Calculated properties

Formula	Symmetry	Theory	Result
UMn<sub>2</sub>Al<sub>10</sub>	Cmcm, No. 63	r²SCAN	⟨q<sub>Bader</sub>⟩(U) 1.14 e; ⟨q<sub>Bader</sub>⟩(Mn) -1.97 e; ⟨q<sub>Bader</sub>⟩(Al) 0.28 e
In<sub>2</sub>GeS<sub>4</sub>	C2/m, No. 12	r²SCAN	⟨q<sub>Bader</sub>⟩(In) 1.42 e; ⟨q<sub>Bader</sub>⟩(Ge) 0.96 e; ⟨q<sub>Bader</sub>⟩(S) -0.95 e
AcMnTeO<sub>6</sub>	Cc, No. 9	r²SCAN+U	⟨q<sub>Bader</sub>⟩(Mn) 1.85 e; ⟨q<sub>Bader</sub>⟩(Ac) 2.44 e; ⟨q<sub>Bader</sub>⟩(Te) 3.42 e; ⟨q<sub>Bader</sub>⟩(O) -1.28 e
GeSbCl	P2/m	r²SCAN+rVV10	⟨q<sub>Bader</sub>⟩(Ge) 0.38 e; ⟨q<sub>Bader</sub>⟩(Sb) 0.21 e; ⟨q<sub>Bader</sub>⟩(Cl) -0.59 e
Ba<sub>3</sub>YB<sub>9</sub>O<sub>18</sub>	P6<sub>3</sub>/m, No. 176	r²SCAN	⟨q<sub>Bader</sub>⟩(Ba) 1.70 e; ⟨q<sub>Bader</sub>⟩(Y) 2.33 e; ⟨q<sub>Bader</sub>⟩(B) 2.41 e; ⟨q<sub>Bader</sub>⟩(O) -1.62 e
BaCaMnF7	P21/c	r²SCAN+U	⟨q<sub>Bader</sub>⟩(Ba) 1.76 e; ⟨q<sub>Bader</sub>⟩(Ca) 1.69 e; ⟨q<sub>Bader</sub>⟩(Mn) 2.03 e; ⟨q<sub>Bader</sub>⟩(F) -0.78 e
BaZn<sub>2</sub>AlSn	I4mm, No. 107	r²SCAN	⟨q<sub>Bader</sub>⟩(Ba) 1.21 e; ⟨q<sub>Bader</sub>⟩(Zn) -0.42 e; ⟨q<sub>Bader</sub>⟩(Al) 0.52 e; ⟨q<sub>Bader</sub>⟩(Sn) -0.90 e
Fe2Rh9Zn	P4/mmm	r²SCAN	⟨q<sub>Bader</sub>⟩(Fe) 0.79 e; ⟨q<sub>Bader</sub>⟩(Rh) -0.24 e; ⟨q<sub>Bader</sub>⟩(Zn) 0.53 e
SrPd4Sn12	Im-3	r²SCAN	⟨q<sub>Bader</sub>⟩(Sr) 1.40 e; ⟨q<sub>Bader</sub>⟩(Pd) -0.87 e; ⟨q<sub>Bader</sub>⟩(Sn) 0.17 e
BaC<sub>8</sub>	Fddd, No. 70	r²SCAN	⟨q<sub>Bader</sub>⟩(Ba) 1.28 e; ⟨q<sub>Bader</sub>⟩(C) -0.16 e
Y<sub>6</sub>PtAs<sub>2</sub>S<sub>3</sub>	C2/m, No. 12	r²SCAN	⟨q<sub>Bader</sub>⟩(Y) 1.80 e; ⟨q<sub>Bader</sub>⟩(Pt) -2.18 e; ⟨q<sub>Bader</sub>⟩(As) -1.91 e; ⟨q<sub>Bader</sub>⟩(S) -1.59 e
Sr4IrPd	C2/c	r²SCAN	⟨q<sub>Bader</sub>⟩(Sr) 1.09 e; ⟨q<sub>Bader</sub>⟩(Ir) -2.15 e; ⟨q<sub>Bader</sub>⟩(Pd) -2.20 e